Computed values

| compound | symmetry | case | functional | remark | result |
|---|---|---|---|---|---|
| Pd4AuCu | - | (110) film, about 12 Å thick, with Ag for the outermost Au | PBEsol | - | electronic DOS in a window of about ±0.2 eV centered on the Fermi energy 1.366 states/eV per atom |
| Rh6Hf2C | No. 225 | (111) face, t_film = 4.6 Å | HSE12 | doubtful | electronic DOS in a window of about ±0.2 eV centered on the Fermi energy 0.679 states/eV per atom |
| InRh2Ba | No. 166 | - | r2SCAN | - | electronic DOS in a window of about ±0.2 eV centered on the Fermi energy 0.727 states/eV per atom; average band velocity magnitude at EF 3.763 10⁵ m/s |
| W4Ti3 | No. 166 | (0001) face, t_film = 12.7 Å | r²SCAN+SOC | - | electronic DOS in a window of about ±0.2 eV centered on the Fermi energy 0.846 states/eV per atom |